Calculated properties

HSE06 predicts that tetragonal AgFeAsO₄ [I-4] has a largest on-site spin moment of 3.684 Bohr magnetons.